{"compound": "K3VSe4", "space_group": "I-43m", "method": "TM", "atomic volume [Å^3/atom]": 30.0}
{"compound": "Ga6Si5", "space_group": "R-3c", "method": "r2SCAN", "atomic volume [Å^3/atom]": 18.9}
{"compound": "MoAlB4", "space_group": "P6/mmm", "system": "uniaxially strained by -1.6% along [1-100]", "method": "PBEsol", "atomic volume [Å^3/atom]": 8.4}
{"compound": "NbNiSn", "space_group": "F-43m", "system": "pressure: 4.5 GPa", "method": "OFR2", "atomic volume [Å^3/atom]": 17.0}
{"compound": "MgHgGe2P4", "space_group": "I-4", "method": "HSE06", "atomic volume [Å^3/atom]": 22.2}
{"compound": "Al2SnSe", "space_group": "I-42d", "system": "(110) in-plane biaxial strain of +3%", "method": "PET-MAD-S 1.6 (machine-learned potential)", "atomic volume [Å^3/atom]": 27.9}
{"compound": "Hf2TiC3", "space_group": "I4/mmm", "method": "vdW-DF2", "atomic volume [Å^3/atom]": 12.5}
{"compound": "GeSnS3Te", "space_group": "P3m1", "method": "r²SCAN+D3(BJ)", "atomic volume [Å^3/atom]": 23.1}
{"compound": "Pb5Se3Te2", "space_group": "Immm", "system": "pressure: 4 GPa", "method": "r²SCAN+rVV10", "atomic volume [Å^3/atom]": 28.9}
{"compound": "Sc2AlN3", "space_group": "C2/m", "method": "PBEsol", "atomic volume [Å^3/atom]": 10.3}
{"compound": "ZrZnBi", "space_group": "I4/mmm", "method": "HSE06", "atomic volume [Å^3/atom]": 22.8}
{"compound": "AuGaSSe", "space_group": "R3m", "method": "r²SCAN+D4", "atomic volume [Å^3/atom]": 23.8}
{"compound": "Pb2Zn2S3Te", "space_group": "R3m", "method": "PBEsol", "atomic volume [Å^3/atom]": 26.7}
{"compound": "Au2CuSbSe4", "space_group": "I-42m", "system": "at 0.5 GPa", "method": "r²SCAN+SOC", "atomic volume [Å^3/atom]": 25.2}
{"compound": "WMoGe2Si2", "space_group": "Amm2", "method": "LDA", "atomic volume [Å^3/atom]": 13.8}
{"compound": "In2Al5As7", "space_group": "R3m", "method": "GFN1-xTB (tight binding)", "atomic volume [Å^3/atom]": 22.9}